[GGA-PBEsol] eta2-AlCu (C2/m, no. 12), biaxial ε∥ = +2.25%, (001) plane (remark: doubtful): energy relative to the unstrained cell = 9.481 meV/atom
[vdW-DF2] m-ZrO₂, +2.25% shear deformation between [100] and [010]: energy relative to the unstrained cell = 2.236 meV/atom, shear stress = 2.336 GPa
[MACE-MPA-0+D3(BJ) (machine-learned potential)] Mo1 S1 Se3 W1 (Pm, no. 6), -0.8% [010] uniaxial strain: energy relative to the unstrained cell = 0.799 meV/atom, uniaxial stress, positive in tension = -1.606 GPa
[BEEF-vdW] Al1 As2 In3 Sb2 (P4̄m2, no. 115), +1.2% [100] uniaxial strain: energy relative to the unstrained cell = 0.735 meV/atom, uniaxial stress, positive in tension = 0.669 GPa
[MACE-MPA-0 (machine-learned potential)] Se4 Sn3 (C2/m, no. 12), biaxial ε∥ = -2%, (001) plane: energy relative to the unstrained cell = 3.749 meV/atom, mean in-plane stress, positive in tension = -1.011 GPa
[GFN1-xTB (tight binding)] Ga5 N4 P1 (I4̄m2, no. 119), biaxial ε∥ = +1%, (001) plane: energy relative to the unstrained cell = 1.199 meV/atom, mean in-plane stress, positive in tension = 1.362 GPa
[r²SCAN] As2 O8 Pb1 Ti1 (C2/m, no. 12), biaxial ε∥ = +1.5%, (010) plane: energy relative to the unstrained cell = 1.533 meV/atom, mean in-plane stress, positive in tension = 1.448 GPa
[GGA-PBEsol] Hf4 Se3 Te1 (C2, no. 5), (010)-plane biaxial strain: +1.6%, cell clamped out of plane: energy relative to the unstrained cell = 9.484 meV/atom, mean in-plane stress, positive in tension = 4.794 GPa
[PET-MAD-S 1.6 (machine-learned potential)] baddeleyite-type HfO₂, +3% shear deformation between [010] and [001]: energy relative to the unstrained cell = 3.160 meV/atom, shear stress = 2.947 GPa
[r²SCAN] Cd3 Se5 Te1 Zn3 (P3m1, no. 156), biaxial ε∥ = -0.8%, (0001) plane: energy relative to the unstrained cell = 1.196 meV/atom, mean in-plane stress, positive in tension = -0.777 GPa
[PET-MAD-S 1.6 (machine-learned potential)] Y2TaNbSn2 (P-4m2), +3% shear strain between [110] and [001]: energy relative to the unstrained cell = 2.811 meV/atom, shear stress = 1.282 GPa
[r²SCAN] Cu7 Sn3 (C2/m, no. 12), -1.5% [001] uniaxial strain (remark: doubtful: the k-mesh, or the interpolation on it, may be too coarse): energy relative to the unstrained cell = 0.695 meV/atom, uniaxial stress, positive in tension = -1.253 GPa
[PET-OMat-S (machine-learned potential)] Fe1 Mn1 Ni4 Pd2 (P4/mmm, no. 123), biaxial ε∥ = +0.5%, (001) plane: energy relative to the unstrained cell = 0.397 meV/atom, mean in-plane stress, positive in tension = 1.009 GPa
[GGA-PBEsol] LaAlS3 (R-3c), +3% uniaxial strain along [1-100]: energy relative to the unstrained cell = 4.460 meV/atom, uniaxial stress, positive in tension = 2.414 GPa
[r²SCAN] Pb7SnS6Se2 (C2/m), -1% biaxial strain in the (100) plane: energy relative to the unstrained cell = 1.461 meV/atom, mean in-plane stress, positive in tension = -0.835 GPa
[MEAM (force field)] Co2 Fe3 Mn2 (Cm, no. 8), +5.4% shear deformation between [010] and [001] (remark: doubtful: this method may have relaxed the cell to another structure than the given one): energy relative to the unstrained cell = 4.860 meV/atom, shear stress = 2.426 GPa
[LAK] Hg1 Te1 (F4̄3m, no. 216), (110)-plane biaxial strain: -3%, cell clamped out of plane: energy relative to the unstrained cell = 18.24 meV/atom, mean in-plane stress, positive in tension = -2.716 GPa
[MACE-MPA-0 (machine-learned potential)] MoB (I41/amd), -1.5% uniaxial strain along [001]: energy relative to the unstrained cell = 2.847 meV/atom, uniaxial stress, positive in tension = -5.918 GPa
[optPBE-vdW] Hg3Zn5S6Se2 (P3m1), +1.6% biaxial strain in the (0001) plane, other dimensions held: energy relative to the unstrained cell = 3.929 meV/atom, mean in-plane stress, positive in tension = 1.771 GPa
[SevenNet-0 (machine-learned potential)] MnAu5 (Pmmn), +2.4% biaxial strain in the (100) plane, other dimensions held: energy relative to the unstrained cell = 13.87 meV/atom, mean in-plane stress, positive in tension = 4.981 GPa
[vdW-DF2] CsCl-type CsBr, biaxial ε∥ = -2.4%, (110) plane: energy relative to the unstrained cell = 5.024 meV/atom, mean in-plane stress, positive in tension = -0.829 GPa
[GGA-PBEsol] Nb6 Ta1 (I4/mmm, no. 139), biaxial ε∥ = +2.4%, (001) plane (remark: doubtful): energy relative to the unstrained cell = 12.51 meV/atom
[MACE-MPA-0 (machine-learned potential)] guanajuatite (Bi₂Se₃), biaxial ε∥ = +1.5%, (001) plane: energy relative to the unstrained cell = 1.793 meV/atom, mean in-plane stress, positive in tension = 0.616 GPa
[r²SCAN] Be1 Cd1 Se3 Zn1 (Imm2, no. 44), -2.4% [010] uniaxial strain: energy relative to the unstrained cell = 3.446 meV/atom, uniaxial stress, positive in tension = -1.977 GPa